Computed values

r2SCAN meta-GGA run on calcium sulfoaluminate (Ca4Al6O12(SO4)) [I-4] (remark: signs depend on the cell's orientation) finished: piezoelectric matrix element e14 (stress-charge form) = 0.31 C/m2, piezoelectric matrix element e15 (stress-charge form) = -0.01 C/m2, piezoelectric matrix element e31 (stress-charge form) = -0.06 C/m2, piezoelectric matrix element e36 (stress-charge form) = 0.38 C/m2
r2SCAN meta-GGA run on Ca1 Hf1 O7 Si2 [C2] (remark: signs depend on the cell's orientation) finished: piezoelectric matrix element e34 (stress-charge form) = -0.94 C/m2, piezoelectric matrix element e36 (stress-charge form) = -0.11 C/m2
r²SCAN+rVV10 and PBEsol+U run on BaFe2Se3 [Pm] (remark: signs depend on the cell's orientation) finished: piezoelectric matrix element e11 (stress-charge form) = 0.32 C/m2, piezoelectric matrix element e12 (stress-charge form) = 0.07 C/m2, piezoelectric matrix element e13 (stress-charge form) = 0.01 C/m2, piezoelectric matrix element e15 (stress-charge form) = 0.07 C/m2, piezoelectric matrix element e24 (stress-charge form) = -0.10 C/m2, piezoelectric matrix element e26 (stress-charge form) = 0.06 C/m2
r²SCAN+rVV10 and r²SCAN run on MgHg2Se2S [Cmc21] (remark: signs depend on the cell's orientation) finished: piezoelectric matrix element e15 (stress-charge form) = -0.28 C/m2, piezoelectric matrix element e24 (stress-charge form) = -0.26 C/m2, piezoelectric matrix element e31 (stress-charge form) = -0.24 C/m2, piezoelectric matrix element e32 (stress-charge form) = -0.19 C/m2, piezoelectric matrix element e33 (stress-charge form) = 0.37 C/m2
r2SCAN meta-GGA run on ordered Ga0.75Al0.25N [P-43m] (remark: signs depend on the cell's orientation) finished: piezoelectric matrix element e14 (stress-charge form) = 0.40 C/m2
r²SCAN+U and HSE06 run on Fe1 La1 O6 Sn1 Zn1 [Pc] (remark: signs depend on the cell's orientation) finished: piezoelectric matrix element e11 (stress-charge form) = -0.29 C/m2, piezoelectric matrix element e12 (stress-charge form) = 1.56 C/m2, piezoelectric matrix element e13 (stress-charge form) = 0.05 C/m2, piezoelectric matrix element e15 (stress-charge form) = -0.18 C/m2, piezoelectric matrix element e24 (stress-charge form) = 0.01 C/m2, piezoelectric matrix element e26 (stress-charge form) = 0.64 C/m2
r²SCAN+U+rVV10 and PBEsol+U run on Se8 V3 W1 [Cm] (remark: signs depend on the cell's orientation) finished: piezoelectric matrix element e11 (stress-charge form) = 0.11 C/m2, piezoelectric matrix element e12 (stress-charge form) = -0.01 C/m2, piezoelectric matrix element e13 (stress-charge form) = -0.12 C/m2, piezoelectric matrix element e15 (stress-charge form) = 0.03 C/m2, piezoelectric matrix element e24 (stress-charge form) = -0.58 C/m2, piezoelectric matrix element e26 (stress-charge form) = 0.14 C/m2
r2SCAN meta-GGA run on hexagonal zinc sulfide (remark: signs depend on the cell's orientation) finished: piezoelectric matrix element e15 (stress-charge form) = -0.11 C/m2, piezoelectric matrix element e31 (stress-charge form) = -0.15 C/m2, piezoelectric matrix element e33 (stress-charge form) = 0.17 C/m2
r2SCAN meta-GGA run on As3 O9 Y1 [Cc] (remark: signs depend on the cell's orientation) finished: piezoelectric matrix element e11 (stress-charge form) = -0.08 C/m2, piezoelectric matrix element e12 (stress-charge form) = -0.18 C/m2, piezoelectric matrix element e13 (stress-charge form) = -0.12 C/m2, piezoelectric matrix element e15 (stress-charge form) = 0.00 C/m2, piezoelectric matrix element e24 (stress-charge form) = 0.25 C/m2, piezoelectric matrix element e26 (stress-charge form) = 0.09 C/m2
r²SCAN+rVV10 and r²SCAN run on LaGaSe2 [Pm] (remark: signs depend on the cell's orientation) finished: piezoelectric matrix element e11 (stress-charge form) = 0.39 C/m2, piezoelectric matrix element e12 (stress-charge form) = -0.58 C/m2, piezoelectric matrix element e13 (stress-charge form) = 0.17 C/m2, piezoelectric matrix element e15 (stress-charge form) = 0.00 C/m2, piezoelectric matrix element e24 (stress-charge form) = -0.45 C/m2, piezoelectric matrix element e26 (stress-charge form) = -0.30 C/m2
r²SCAN and HSE06 run on O7 Re1 Y3 [C2221] (remark: signs depend on the cell's orientation) finished: piezoelectric matrix element e14 (stress-charge form) = -0.03 C/m2, piezoelectric matrix element e25 (stress-charge form) = 0.04 C/m2, piezoelectric matrix element e36 (stress-charge form) = 0.06 C/m2
r2SCAN meta-GGA run on Br1 La1 Mo1 O4 [Pc] (remark: signs depend on the cell's orientation) finished: piezoelectric matrix element e11 (stress-charge form) = 0.00 C/m2, piezoelectric matrix element e12 (stress-charge form) = -0.01 C/m2, piezoelectric matrix element e13 (stress-charge form) = 0.00 C/m2, piezoelectric matrix element e15 (stress-charge form) = -0.05 C/m2, piezoelectric matrix element e24 (stress-charge form) = -0.02 C/m2, piezoelectric matrix element e26 (stress-charge form) = -0.01 C/m2
r2SCAN meta-GGA run on Ba6 Nb2 O11 [P1] (remark: signs depend on the cell's orientation) finished: piezoelectric matrix element e21 (stress-charge form) = -0.01 C/m2, piezoelectric matrix element e22 (stress-charge form) = 0.18 C/m2, piezoelectric matrix element e23 (stress-charge form) = -0.02 C/m2, piezoelectric matrix element e24 (stress-charge form) = -0.07 C/m2, piezoelectric matrix element e25 (stress-charge form) = 0.00 C/m2, piezoelectric matrix element e26 (stress-charge form) = 0.03 C/m2
r2SCAN meta-GGA run on silver gallium oxide (AgGaO2) [I-42d] (remark: signs depend on the cell's orientation) finished: piezoelectric matrix element e14 (stress-charge form) = 0.36 C/m2, piezoelectric matrix element e36 (stress-charge form) = 0.33 C/m2
r2SCAN meta-GGA run on CuBSeS [Cc] (remark: signs depend on the cell's orientation) finished: piezoelectric matrix element e31 (stress-charge form) = 0.23 C/m2, piezoelectric matrix element e32 (stress-charge form) = -0.23 C/m2, piezoelectric matrix element e33 (stress-charge form) = 0.00 C/m2, piezoelectric matrix element e35 (stress-charge form) = 0.04 C/m2
r²SCAN+rVV10 and r²SCAN run on half-Heusler LaPdBi (remark: signs depend on the cell's orientation) finished: piezoelectric matrix element e14 (stress-charge form) = 0.18 C/m2
r²SCAN+rVV10 and r²SCAN run on As1 La1 S1 Sr1 [R3m] (remark: signs depend on the cell's orientation) finished: piezoelectric matrix element e15 (stress-charge form) = -0.17 C/m2, piezoelectric matrix element e22 (stress-charge form) = 0.15 C/m2, piezoelectric matrix element e31 (stress-charge form) = 0.01 C/m2, piezoelectric matrix element e33 (stress-charge form) = -0.02 C/m2
r2SCAN meta-GGA run on ordered LiTa0.125Nb0.875O3 [R3] (remark: signs depend on the cell's orientation) finished: piezoelectric matrix element e11 (stress-charge form) = 0.01 C/m2, piezoelectric matrix element e14 (stress-charge form) = 0.01 C/m2, piezoelectric matrix element e15 (stress-charge form) = -3.66 C/m2, piezoelectric matrix element e22 (stress-charge form) = 2.45 C/m2, piezoelectric matrix element e31 (stress-charge form) = -0.38 C/m2, piezoelectric matrix element e33 (stress-charge form) = -1.74 C/m2
r²SCAN+rVV10 and r²SCAN run on SeS [P212121] (remark: signs depend on the cell's orientation) finished: piezoelectric matrix element e14 (stress-charge form) = 0.00 C/m2, piezoelectric matrix element e25 (stress-charge form) = -0.02 C/m2, piezoelectric matrix element e36 (stress-charge form) = -0.03 C/m2
r2SCAN meta-GGA run on Ca1 Mg2 N4 W1 [Pmn21] (remark: signs depend on the cell's orientation) finished: piezoelectric matrix element e15 (stress-charge form) = 0.11 C/m2, piezoelectric matrix element e24 (stress-charge form) = 0.40 C/m2, piezoelectric matrix element e31 (stress-charge form) = 0.57 C/m2, piezoelectric matrix element e32 (stress-charge form) = 0.35 C/m2, piezoelectric matrix element e33 (stress-charge form) = -1.18 C/m2
r2SCAN meta-GGA run on strontium zirconate (SrZrO3) [P4mm] (remark: signs depend on the cell's orientation) finished: piezoelectric matrix element e15 (stress-charge form) = 5.68 C/m2, piezoelectric matrix element e31 (stress-charge form) = -0.50 C/m2, piezoelectric matrix element e33 (stress-charge form) = 5.74 C/m2
r2SCAN meta-GGA run on Ge1 O6 Ta2 [Cc] (remark: signs depend on the cell's orientation) finished: piezoelectric matrix element e11 (stress-charge form) = 0.81 C/m2, piezoelectric matrix element e12 (stress-charge form) = 0.46 C/m2, piezoelectric matrix element e13 (stress-charge form) = 0.64 C/m2, piezoelectric matrix element e15 (stress-charge form) = 0.34 C/m2, piezoelectric matrix element e24 (stress-charge form) = 1.04 C/m2, piezoelectric matrix element e26 (stress-charge form) = 0.16 C/m2
r²SCAN+U+rVV10 and HSE06 run on RbMnBr3 [P63cm] (remark: signs depend on the cell's orientation) finished: piezoelectric matrix element e15 (stress-charge form) = -0.02 C/m2, piezoelectric matrix element e31 (stress-charge form) = 0.01 C/m2, piezoelectric matrix element e33 (stress-charge form) = -0.21 C/m2
r²SCAN+U and PBEsol+U run on Ni2GaS3 [Cc] (remark: signs depend on the cell's orientation) finished: piezoelectric matrix element e31 (stress-charge form) = 0.12 C/m2, piezoelectric matrix element e32 (stress-charge form) = 0.06 C/m2, piezoelectric matrix element e33 (stress-charge form) = 0.23 C/m2, piezoelectric matrix element e35 (stress-charge form) = -0.01 C/m2